First-principles data

Al(C2H5)2Cp adsorbed on Al/Ru-terminated RuAl(110) | r2SCAN+rVV10//rev-vdW-DF2 (remark: the same calculation in rev-vdW-DF2 missed its lab check on binding energies; an adsorbate's ring lies on the surface, and has nearly left its metal; the slab's lower magnetic state isn't used) | ΔG of adsorption at 200 °C and a pressure of 10 Pa, harmonic adsorbate model -2.02 eV | ΔG of adsorption at 300 °C and a pressure of 10 Pa, harmonic adsorbate model -1.67 eV | ΔG of adsorption at 400 °C and a pressure of 10 Pa, harmonic adsorbate model -1.33 eV
Rh(100) with adsorbed CH2F2 | r2SCAN+rVV10//rev-vdW-DF2 (remark: the same calculation in rev-vdW-DF2 missed its lab check on binding energies) | ΔG of adsorption at 200 °C and a pressure of 10 Pa, harmonic adsorbate model 0.71 eV | ΔG of adsorption at 300 °C and a pressure of 10 Pa, harmonic adsorbate model 0.91 eV | ΔG of adsorption at 400 °C and a pressure of 10 Pa, harmonic adsorbate model 1.11 eV
Al-terminated Ni2Al3(10-11) with adsorbed Al(C2H5)2(acac), acac: acetylacetonate | rev-vdW-DF2 (remark: this method missed its lab check on binding energies) | ΔG of adsorption at 200 °C and a pressure of 10 Pa, harmonic adsorbate model -1.21 eV | ΔG of adsorption at 300 °C and a pressure of 10 Pa, harmonic adsorbate model -0.87 eV | ΔG of adsorption at 400 °C and a pressure of 10 Pa, harmonic adsorbate model -0.55 eV
Pt(111) with adsorbed Pt(CH3)2(CO)2 | r2SCAN+rVV10//rev-vdW-DF2 (remark: the same calculation in rev-vdW-DF2 missed its lab check on binding energies) | ΔG of adsorption at 200 °C and a pressure of 10 Pa, harmonic adsorbate model -1.80 eV | ΔG of adsorption at 300 °C and a pressure of 10 Pa, harmonic adsorbate model -1.51 eV | ΔG of adsorption at 400 °C and a pressure of 10 Pa, harmonic adsorbate model -1.22 eV
Al(CH2CHCH2)(C2H5)2 adsorbed on Al-terminated NiAl(100) | RPBE//rev-vdW-DF2 (remark: the same calculation in rev-vdW-DF2 missed its lab check on binding energies; some starts fell apart, so it may be short-lived) | ΔG of adsorption at 200 °C and a pressure of 10 Pa, harmonic adsorbate model 0.27 eV | ΔG of adsorption at 300 °C and a pressure of 10 Pa, harmonic adsorbate model 0.59 eV | ΔG of adsorption at 400 °C and a pressure of 10 Pa, harmonic adsorbate model 0.90 eV